Calculated properties

## ThPb intermetallic [Fm-3m, #225]
r2SCAN results
net spin moment: 0.00 Bohr magnetons per atom

## magnesium zinc iodide Mg2ZnI6 [P-31m, #162]
r2SCAN+rVV10 results
heat of formation: -1.00 eV atom⁻¹

## barium silver phosphide BaAgP [P6_3/mmc, #194], (10-12) facet
PBE results
surface formation energy: 0.54 J m-2

## LiPaRh2 intermetallic [Fm-3m, #225], (110) facet
r2SCAN results
surface formation energy: 1.03 J m-2

## RbScMo2O8 [P-3m1]
r2SCAN results
theoretical density: 3.38 g cm⁻³
decomposition energy (negative if stable): -18 meV per atom
cohesive energy (E_coh): 5.81 eV atom⁻¹

## fourfold-coordinated vacancy adjacent to Sn and Sc in Y2O3 at Δμ(O) = −2 eV
VASP (PBEsol, Makov-Payne) results
trap depth Et for the first electron: 2.60 eV
ionic relaxation energy for the first excess electron: 1.28 eV
U value of the defect: -0.231 eV

## Si: the Si(001) surface with 1 C, 1 O and 2 H added, structure ccb472
Our DFT code (PBEsol) results
relative energy (starting structure = 0): -0.44 eV

## zinc defect in AlN
VASP (HSE06 on PBE+U geometries) results
trap energy measured from the top of the valence band: 0.9162 eV
h⁺ capture barrier: 0.114 eV

## potassium lutetium iodide K3LuI6 [R-3, #148], ion: Sb3+
r2SCAN with spin-orbit coupling, ΔSCF scaled to measurement results
A-band (¹S_0 → ³P_1) absorption energy EA of trivalent antimony: 2.9 eV

## rhodium indium carbide Rh3InC [Pm-3m, #221]
r2SCAN results
heat of formation: -0.20 eV atom⁻¹

## CrIr intermetallic [Pmma, #51], (011) facet, no spin
r2SCAN results
work function φ: 4.83 eV

## KPt3 intermetallic [Pm-3m, #221], no spin
r2SCAN+rVV10 results
heat of formation: 0.38 eV atom⁻¹